When C6In4Te5(0001) surface in P3 is calculated with r²SCAN+rVV10, the surface formation energy is 0.14 J/m^2.
When B2CoCrO6(01-12) surface in R-3 is calculated with r²SCAN+U, the surface formation energy is 1.61 J/m^2.
When Si6TaW2(109) surface in I4/mmm is calculated with DFT-r2SCAN, the surface formation energy is 2.42 J/m^2.
We ran DFT-r2SCAN on BaLaN3Nb2O3(210) surface in Pmc21 and found that its surface formation energy is 1.06 J/m^2.
When Ba3Sb2(103) surface in Fddd is calculated with DFT-r2SCAN, the surface formation energy is 0.31 J/m^2.
We ran r²SCAN+U on LiNiO4P(010) surface in Pnma and found that its surface formation energy is 0.85 J/m^2.
When B9In4Se9(010) surface in P-1 is calculated with DFT-r2SCAN, the surface formation energy is 0.10 J/m^2.
When the (001) surface of NbMoGeSi3 in P4mm is calculated with DFT-r2SCAN, the surface formation energy is 1.75 J/m^2.
We ran DFT-r2SCAN on AsMo5Si2(110) surface in I4/mcm and found that its surface formation energy is 1.24 J/m^2.
When the (001) facet of (C2H6)(CH4)(HCl)2(PCl2F) in P1 is calculated with r²SCAN+rVV10, the surface formation energy is 0.07 J/m^2.
When the (0001) surface of LuCuZn2Te3Se in R3m is calculated with r²SCAN+rVV10 (remark: may be polar), the surface formation energy is 0.61 J/m^2.
When the (110) surface of LiIn2Ga4 in Fmmm is calculated with DFT-r2SCAN, the surface formation energy is 0.60 J/m^2.
We ran DFT-r2SCAN on CTc4(01-12) surface in R-3m and found that its surface formation energy is 2.83 J/m^2.
We ran DFT-r2SCAN on Mo6N4Nb(401) surface in C2/m and found that its surface formation energy is 1.86 J/m^2.
When BiHgInPb3(10-11) surface in P-6 is calculated with DFT (LDA), the surface formation energy is 0.48 J/m^2.
When IrTe3(001) surface in P21/c is calculated with r²SCAN+rVV10, the surface formation energy is 0.63 J/m^2.